Computed values

| Formula | Case | Theory | Remark | Result |
|---|---|---|---|---|
| the reaction CH3CCH2* → CH2CCH2* + H* on N-terminated ε-TaN(10-11) | - | rev-vdW-DF2 | not checked against measurements | reaction energy for separately adsorbed reactants and products -0.84 eV |
| dissociation step *CH3CH → *CH3 + *CH on the (110) facet of IrAl terminated by both Al and Ir | - | optB88-vdW//rev-vdW-DF2 | not checked against measurements | reaction energy for separately adsorbed reactants and products 0.37 eV |
| the reaction AlH(EtCp)* → Al(EtCp)* + H* on Al/Co-terminated CoAl(110) | - | optB88-vdW//rev-vdW-DF2 | this method puts whole depositions too far uphill | reaction energy for separately adsorbed reactants and products -0.77 eV |
| H loss from CH3CHC* to give CH2CHC* and H* on the Si-terminated (210) facet of TiSi (axis convention b < c < a) | - | rev-vdW-DF2 | not checked against measurements | reaction energy for separately adsorbed reactants and products 0.07 eV |
| ring C–H scission of adsorbed ethylcyclopentadiene to adsorbed EtCp and H on the (111) face of Ir | EtCpH: 1-ethylcyclopentadiene | rev-vdW-DF2 | not checked against measurements | reaction energy for separately adsorbed reactants and products -0.39 eV |
| reaction of adsorbed NH2 with adsorbed O to form adsorbed NH and adsorbed OH on the Si-terminated (110) facet of Mo3Si | - | RPBE//rev-vdW-DF2 | not checked against measurements | reaction energy for separately adsorbed reactants and products 0.23 eV |
| loss of one H atom from adsorbed SiHCl to the Cu(111) surface, leaving SiCl* and H* | - | rev-vdW-DF2 | not checked against measurements | reaction energy for separately adsorbed reactants and products -0.13 eV |
| amorphous LaAlO3 | reaction La-O + H2O → La-OH + H-O of one molecule with one La-O bond, at one 2.22 Å bond picked for a low transition state and for a low product, with the attacked La bonded to 6 O, and the leaving O to 3 La at angles of 118° and 127° to the bond | PBE0-D3(BJ) on r2SCAN+rVV10 geometries | the same calculation in r2SCAN+rVV10 missed its lab check on reaction energies; a learned potential made the glass; other bonds change too; the search is unsure in glasses with a metal; the molecule falls apart with no barrier; the attacked bond doesn't fully break | ΔE_rxn (vs. free molecule + empty glass, negative = favourable) -1.89 eV |
| TiN(111) with a full monolayer of O at the next-layer N lattice sites and 1/3 ML H bonded to O | reaction OH* + aniline → NHPh* + H2O, cell footprint 0.93 nm² | optB88-vdW//r2SCAN+rVV10 | not checked against measurements | reaction energy from the separated reactants to the adsorbed products 0.51 eV; reaction energy including product desorption, relative to the separated reactants 1.18 eV; ΔE_des (gaseous product) 0.67 eV |
| surface reaction CHNH* → HCN* + H* on the Si-terminated IrSi(011) surface (axes b < a < c) | - | r2SCAN+rVV10//rev-vdW-DF2 | not checked against measurements | reaction energy for separately adsorbed reactants and products 0.60 eV |
| Pt(111) with 8.4×10¹⁴ cm⁻² F adsorbed on the terrace | etch step *PtF3 + *F → PtF4(g) (the Pt is an adatom, and takes F from the terrace), simulation cell with a 1.07 nm² cross-section parallel to the surface | RPBE//r2SCAN+rVV10 | not checked against measurements; its electronic state is in doubt | reaction energy with the adsorbed products as the final state -0.31 eV; energy change to the adsorbed product in its lowest-energy binding mode found -0.48 eV |
| surface reaction H2O* → OH* + H* on the Si-terminated MnP-type RhSi(011) surface (axes b < a < c) | - | rev-vdW-DF2 | not checked against measurements | reaction energy for separately adsorbed reactants and products -0.85 eV |
| amorphous SiO2 with 4.1 OH per nm² | reaction O-[C3H9Si]* + Ru(EtCp)2 → O-Ru(EtCp)* + [C3H9Si]EtCp (Ru(EtCp)2 = bis(ethylcyclopentadienyl)ruthenium) at a full inhibitor layer of hexamethyldisilazane (bound by SiMe3(NHSiMe3) + H* → SiC3H9* + SiC3H11N; 2.8 per nm²), less one molecule per cell,, 1.45 nm² cell | ωB97M-V//r2SCAN+rVV10 | not checked against measurements; one patch of a glass that a learned potential made; the slab has a lower form | reaction energy from the separated reactants to the adsorbed products 2.69 eV |
| bare Mo(110) | reaction Si(OH)(OtBu)3 → C12H27O4Si* + H* (by O-H scission; Si(OH)(OtBu)3 = tris(tert-butoxy)(hydroxy)silane), 1.12 nm² cell | RPBE//r2SCAN+rVV10 | not checked against measurements | adsorbed-product state energy with respect to the isolated reactants (with annealing of the surface) -0.57 eV |
| reaction SiH3Cl* → SiH2Cl* + H* on Si-terminated ZrSi2(021) (axes c < a < b) | - | r2SCAN+rVV10//rev-vdW-DF2 | not checked against measurements | reaction energy for separately adsorbed reactants and products -1.41 eV |
| dissociation of adsorbed SiH2F into adsorbed SiH2 and F on the Ni/Si-terminated NiSi(111) surface | - | optB88-vdW//rev-vdW-DF2 | not checked against measurements | reaction energy for separately adsorbed reactants and products -0.46 eV |